DFT results

PbSn2Br6 [R-3m, no. 166] was studied in r2SCAN+rVV10, where its convex hull distance ΔE_hull equals 49 meV/atom, its cohesive energy equals 2.96 eV atom⁻¹, its crystal density equals 4.98 g/cm^3 and its ΔE_f with SOC equals -0.818 eV atom⁻¹.
Within HSE, Li3CrU3S8 [R-3m, no. 166] is found to have a calculated band gap in one spin channel of 3.25 eV.
Within r²SCAN, TiVWMo [F-43m] is found to have a CIELAB lightness of 78, a CIE a* of -1, a CIE b* of 1 and a chroma in the CIE L*a*b* colour space of 1.
ZrNb5C6 [C2/m, no. 12] was studied in r²SCAN, where its distance between the nearest niobium and carbon atoms equals 2.23 Å and its distance between the nearest zirconium and carbon atoms equals 2.28 Å.
Mn2FeRu [F-43m, no. 216] was studied in r²SCAN, where its ΔH_f equals 0.0 eV atom⁻¹.
TiNb2Ge6 [C222, no. 21] was studied in r²SCAN (remark: metallic, and in good metals electrons carry most of the heat), where its B/G equals 1.27, its compressional wave velocity equals 6.23 km s⁻¹, its transverse sound velocity equals 3.86 km s⁻¹, its Debye sound velocity v_D equals 4.26 km s⁻¹, its Debye temperature equals 503 K and its lower limit of lattice thermal conductivity equals 1.2 W/(m·K).
Within r²SCAN, AcRePO [P4/nmm] is found to have a plasma energy ħω_p of 3.66 eV, a square root of the mean-square Fermi velocity of 5.38 ×10⁵ m/s, a ρλ of 20.3 ×10⁻¹⁶ Ω m², a lowest plasma frequency ω_p of 0.28 eV, a maximum plasma frequency of 4.47 eV and a best-axis ρλ of 13.6 ×10⁻¹⁶ Ω m².
AgGaSe2 [P-4m2, no. 115] was studied in r2SCAN+rVV10, where its effective mass of electrons equals 0.09 m_e.
Within r2SCAN+U, KFeInF6 [C2/c, no. 15] is found to have a m_e*[010] of 0.61 m_e, an electron effective mass along the a axis of 0.61 m_e and an effective electron mass in the c direction of 0.76 m_e.
KScP2S6 [Fdd2, no. 43] was studied in HSE, where its calculated band gap equals 3.8 eV.
Within r2SCAN shifted to the HSE06 gap + spin-orbit coupling, wurtzite BeTe [P63mc] is found to have an energy at which direct absorption first reaches 1 per micrometre of 3.84 eV, a calculated absorption onset relative to the band gap of 1.22 eV, an energy at which direct absorption first reaches 10 per micrometre of 4.35 eV, an α_dir(589 nm) of 0.00 per μm and an ideal solar conversion efficiency of a 0.5 micron thick PV cell without phonon-assisted absorption of 0.2 %.
K6FeCl8 [Immm, no. 71] was studied in r2SCAN+U+rVV10, where its average QTAIM atomic volume of K equals 21.1 Å3, its average QTAIM atomic volume of Fe equals 11.5 Å3 and its average QTAIM atomic volume of Cl equals 34.9 Å3.